We ran r²SCAN+rVV10 with HSE06 band edges on H_i in boron disulfide (BS2) (P2_1/c) and found that its zero phonon line (electron capture at charge 0) is 1.96 eV, its relaxation energy (electron capture at charge 0) is 0.22 eV, its mean phonon energy (electron capture at charge 0) is 77 meV, its classical barrier to nonradiative capture (electron capture at charge 0) is 3.42 eV, its emission peak if radiative (electron capture at charge 0) is 1.74 eV and its emission width at 300 K (electron capture at charge 0) is 0.32 eV.

We ran HSE06 on a (101) slab of Ba3Sc2O6 (I4/mmm) (outermost layer ScO, subsurface O, from the bulk band edges) and found that its electron affinity is 1.45 eV.

We ran r²SCAN with HSE06 band edges on Si on Al's site in Ba3Al(BO3)3 (R-3) (site 3b at 0 0 0.5, in the growth that favours it most) and found that its formation energy with Fermi level in mid gap is 1.02 eV.

We ran r²SCAN+rVV10 with HSE06 band edges on V_S in thallium bismuth sulfide (TlBiS2) (R-3m) (remark: further charges may be stable) and found that its transition level above valence band (+2/0) is 0.53 eV and its transition level below conduction band (+2/0) is 0.30 eV.